DFT results

Calculations on In2Te2S3 (space group C2/m) with rev-vdW-DF2 yield an E$_{form}$ of -0.31 eV/atom.
With r2SCAN+D3(BJ)-ATM, we obtain for PdAu6Al (space group I4/mmm) a DOS within ~0.2 eV of E$_F$ of 0.279 states/eV per atom.
With PET-MAD-S 1.6 (machine-learned potential), we obtain for HgPdCs$_2$Br$_6$ (space group No. 139) an E$_{form}$ of -1.28 eV/atom.
Calculations on In$_4$Se$_5$S$_3$ (space group No. 8) (Cm order with 44% unlike pairs) with r2SCAN+D3(BJ) yield an E$_{form}$ of -0.56 eV/atom.
With r2SCAN, we obtain for Ni$_7$Rh$_3$ (space group No. 12) (+2% biaxial strain in the (100) plane) a net magnetic moment μ of 0.88 μB/atom.
With PET-MAD-S 1.6 (machine-learned potential), we obtain for TiCu$_2$BeTe$_4$ (space group No. 82) a G$_{VRH}$ of 14.59 GPa, a VRH Young's modulus of 40.24 GPa, a C11 of 66.63 GPa, a C12 of 48.86 GPa, a C13 of 49.64 GPa and a C33 of 71.78 GPa.
With rev-vdW-DF2, we obtain for C$_{10}$H$_8$Br$_2$Cl$_2$N$_2$Pt (space group No. 2) (remark: doubtful) a directionally averaged hole effective mass (harmonic mean) of 2.951 m₀.
With HSE06, we obtain for TiMo5NiPt (space group Pmm2) a DOS within ~0.2 eV of E$_F$ of 0.736 states/eV per atom.
Calculations on Ru$_3$LiC (space group No. 221) with PBEsol yield a frequency of the lowest Γ-point optical mode (negative values denote imaginary frequencies) of -82.61 1/cm.
With r2SCAN, we obtain for a freestanding sheet of SnS$_2$ an ionization potential of 7.12 eV.
With PBEsol, we obtain for FeHg (space group No. 123) (on the lattice of PtFe) (remark: doubtful) a local orbital moment on the most magnetic species of 0.023 Bohr magnetons.
With PBEsol+DMFT, we obtain for RbNiO6I (space group P312) a long-time d-shell moment in the paramagnet (maximum over sites) of 0.000 Bohr magnetons and a largest equal-time local magnetic moment of any d shell of 1.177 Bohr magnetons.